a-InGaZnO4 (cooling rate 270 K/ps), Ga atom (neighbours O at 1.81, 1.87 and 1.89 Å; nearest metal In at 2.93 Å; 2.34 Å from the defect) with the most spin in its sphere at an O vacancy holding one H (charge 0; as H on metal; the missing O was bonded to 1 In, 1 Ga and 2 Zn; nearest metals Zn at 1.7 Å, In at 2.1 Å, Ga at 2.3 Å, Zn at 2.4 Å and In at 3.4 Å) by DFT-r2SCAN (remark: a learned potential made the glass; it may ionize in a larger cell; this form is never the stable one in HSE06) => s-orbital spin population in the atom's PAW sphere 0.075 electrons, n_p↑ − n_p↓ within the atomic PAW sphere 0.081 electrons, d component of the site-projected spin magnetisation (PAW sphere) 0.013 electrons